First-principles data

ωB97M-V//PBE0-D3(BJ) run on gaseous NiHBr (remark: the program warned about an electronic state) finished: relative energy of the broken-symmetry singlet (triplet = 0) = 48.7 kJ/mol
r2SCAN-D4//PBE0-D3(BJ) run on gaseous PtCl4 finished: relative energy of the broken-symmetry singlet (triplet = 0) = 7.9 kJ/mol
ωB97M-V//PBE0-D3(BJ) run on gaseous PtF6 (remark: spin-orbit coupling is treated only roughly) finished: relative energy of the broken-symmetry singlet (triplet = 0) = 18.3 kJ/mol
PBE0-D3(BJ) run on gaseous [V(NMe2)4]2 (remark: a ground state's spin is unsure) finished: relative energy of the broken-symmetry singlet (triplet = 0) = 0.0 kJ/mol
ωB97M(2)//PBE0-D3(BJ) run on gaseous NiO finished: energy of the broken-symmetry singlet relative to the triplet = 64.4 kJ/mol
r2SCAN-D4//PBE0-D3(BJ) run on gaseous [V(OiPr)4]2 (remark: a ground state's spin is unsure) finished: relative energy of the broken-symmetry singlet (triplet = 0) = 0.6 kJ/mol
ωB97M-V//PBE0-D3(BJ) run on gaseous Mo(OH)4 finished: relative energy of the broken-symmetry singlet (triplet = 0) = 25.7 kJ/mol
ωB97M-V//PBE0-D3(BJ) run on gaseous [V(OMe)4]2 (remark: a ground state's spin is unsure) finished: relative energy of the broken-symmetry singlet (triplet = 0) = 0.3 kJ/mol
r2SCAN-D4//PBE0-D3(BJ) run on gaseous Ni(hfac)2, hfac: hexafluoroacetylacetonato (remark: a ground state's spin is unsure) finished: relative energy of the broken-symmetry singlet (triplet = 0) = -15.6 kJ/mol
PBE0-D3(BJ) run on gaseous MoHCl3 finished: relative energy of the broken-symmetry singlet (triplet = 0) = 36.5 kJ/mol
PBE0-D3(BJ) run on gaseous RhHF2 finished: relative energy of the broken-symmetry singlet (triplet = 0) = 30.8 kJ/mol
ωB97M-V//PBE0-D3(BJ) run on gaseous CrCl4 finished: relative energy of the broken-symmetry singlet (triplet = 0) = 57.2 kJ/mol